With r2SCAN, we obtain for In3Ga4 (Pbcm) a crystallographic density Dx of 6.78 g cm⁻³, a cohesive energy per atom of 2.57 eV/atom and a DOS at EF of 0.38 per eV per atom. With r2SCAN, we obtain for InCrO3 (R-3) a crystallographic density Dx of 6.38 g cm⁻³, a signed distance to the hull of all other phases (positive above) of 49 meV per atom and a cohesive energy per atom of 4.98 eV/atom. Calculations on Ba3Lu2Y2O9 (R3) with r2SCAN yield a crystallographic density Dx of 6.77 g cm⁻³, a signed distance to the hull of all other phases (positive above) of 16 meV per atom and a cohesive energy per atom of 6.50 eV/atom. Calculations on CaHfN2 (R-3m) with r2SCAN+rVV10 yield a crystallographic density Dx of 7.94 g cm⁻³, a signed distance to the hull of all other phases (positive above) of -187 meV per atom and a cohesive energy per atom of 6.51 eV/atom. With r2SCAN+U, we obtain for InV3O9 (P21/m) a crystallographic density Dx of 4.19 g cm⁻³ and a signed distance to the hull of all other phases (positive above) of 42 meV per atom. Calculations on Y2TcRuBeB3 (Pc) with r2SCAN yield a crystallographic density Dx of 6.70 g cm⁻³, a signed distance to the hull of all other phases (positive above) of 38 meV per atom, a cohesive energy per atom of 5.93 eV/atom and a DOS at EF of 0.08 per eV per atom. With r2SCAN, we obtain for YSiF (P4/nmm) a crystallographic density Dx of 4.22 g cm⁻³, a signed distance to the hull of all other phases (positive above) of 313 meV per atom, a cohesive energy per atom of 5.32 eV/atom and a DOS at EF of 0.43 per eV per atom. Calculations on AlN (P63mc) with r2SCAN yield a crystallographic density Dx of 2.21 g cm⁻³, a signed distance to the hull of all other phases (positive above) of 577 meV per atom and a cohesive energy per atom of 5.24 eV/atom. Measurements on AlN (hexagonal, P63mc) find a cohesive energy of 5.8 eV per atom (atomization energy from thermochemical data at 298 K). Measurements on AlN (wurtzite, P63mc) find a density of 3230 kg/m³ (300 K). Calculations on Hf6CO (P-31c) with r2SCAN yield a crystallographic density Dx of 12.94 g cm⁻³, a signed distance to the hull of all other phases (positive above) of 43 meV per atom, a cohesive energy per atom of 7.13 eV/atom and a DOS at EF of 0.23 per eV per atom. With r2SCAN, we obtain for ScIn2Ga3O9 (P63cm) a crystallographic density Dx of 6.17 g cm⁻³, a signed distance to the hull of all other phases (positive above) of 13 meV per atom and a cohesive energy per atom of 5.15 eV/atom. With rev-vdW-DF2, we obtain for alpha-NF3 (Pnma) a crystallographic density Dx of 1.97 g cm⁻³ and a signed distance to the hull of all other phases (positive above) of -476 meV per atom. With r2SCAN, we obtain for MgS (P63/mmc) a crystallographic density Dx of 2.22 g cm⁻³, a signed distance to the hull of all other phases (positive above) of 48 meV per atom and a cohesive energy per atom of 3.96 eV/atom. As measured, MgS (Fm-3m) has a cohesive energy of 739 kJ/mol, or 3.83 eV per atom (heats of formation). As measured, MgS (cubic, Fm-3m) has a density of 2.68 g/cm³ (theoretical density). With r2SCAN, we obtain for Sr3Sc4O8 (R-3m) a crystallographic density Dx of 4.57 g cm⁻³, a signed distance to the hull of all other phases (positive above) of 183 meV per atom, a cohesive energy per atom of 6.17 eV/atom and a DOS at EF of 0.24 per eV per atom. With r2SCAN, we obtain for NaVWO6 (Cc) a crystallographic density Dx of 4.47 g cm⁻³, a signed distance to the hull of all other phases (positive above) of 57 meV per atom and a cohesive energy per atom of 5.76 eV/atom. Calculations on orthorhombic LaLuO3 with r2SCAN yield a crystallographic density Dx of 8.21 g cm⁻³, a signed distance to the hull of all other phases (positive above) of -12 meV per atom and a cohesive energy per atom of 7.14 eV/atom. Calculations on Na5Li2Te2 (P4/nmm) with r2SCAN yield a crystallographic density Dx of 2.37 g cm⁻³, a signed distance to the hull of all other phases (positive above) of 28 meV per atom, a cohesive energy per atom of 2.21 eV/atom and a DOS at EF of 0.19 per eV per atom. With PBEsol, we obtain for HfTa6Al (Pm-3) a crystallographic density Dx of 15.03 g cm⁻³, a signed distance to the hull of all other phases (positive above) of 93 meV per atom and a DOS at EF of 1.00 per eV per atom. Calculations on LaZn2Si2 (I4/mmm) with r2SCAN yield a crystallographic density Dx of 5.81 g cm⁻³, a signed distance to the hull of all other phases (positive above) of 33 meV per atom, a cohesive energy per atom of 3.71 eV/atom and a DOS at EF of 0.35 per eV per atom. With r2SCAN, we obtain for Nb2VB6 (R-3m) a crystallographic density Dx of 6.26 g cm⁻³, a signed distance to the hull of all other phases (positive above) of 29 meV per atom, a cohesive energy per atom of 6.81 eV/atom and a DOS at EF of 0.30 per eV per atom. Calculations on Zn5Ga12O2N14 (Imm2) with r2SCAN yield a crystallographic density Dx of 5.33 g cm⁻³ and a signed distance to the hull of all other phases (positive above) of 86 meV per atom. With r2SCAN, we obtain for Nb2Si3As (P4/nmm) a crystallographic density Dx of 6.01 g cm⁻³, a cohesive energy per atom of 5.46 eV/atom and a DOS at EF of 0.298 per eV per atom. With r2SCAN+rVV10, we obtain for Sn(PO4)F (Pnma) a crystallographic density Dx of 4.41 g cm⁻³, a signed distance to the hull of all other phases (positive above) of -6 meV per atom and a cohesive energy per atom of 5.10 eV/atom. With r2SCAN, we obtain for CsKPdC2 (P3m1) a crystallographic density Dx of 3.72 g cm⁻³, a signed distance to the hull of all other phases (positive above) of 27 meV per atom and a cohesive energy per atom of 4.20 eV/atom. With r2SCAN, we obtain for CsSnBi (Cmc21) a crystallographic density Dx of 5.78 g cm⁻³, a signed distance to the hull of all other phases (positive above) of 26 meV per atom and a cohesive energy per atom of 2.43 eV/atom.